Calculated properties

| Crystal | Symmetry | Case | Method | Remark | Equilibrium activation energy of diffusion by Ni vacancies, from its most stable site (Ni-rich) [eV] | Equilibrium activation energy of diffusion by Ni vacancies, from its most stable site (Si-rich) [eV] |
|---|---|---|---|---|---|---|
| trinickel silicide (Ni$_3$Si) | Pm-3m | Nb in solid solution, Δμ$_i$ ≤ 0 and vacancy E$_f$ ≥ 0 as the only bounds on the rich limits, no limits from other compounds | PBEsol on r2SCAN geometries | the same calculation in r2SCAN missed its lab check; this route is in doubt | 4.59 | 1.69 |
| nickel disilicide (NiSi$_2$) | Fm-3m | W in solid solution, Δμ$_i$ ≤ 0 and vacancy E$_f$ ≥ 0 as the only bounds on the rich limits, no limits from other compounds | r2SCAN | this method missed its lab check | 5.54 | 4.96 |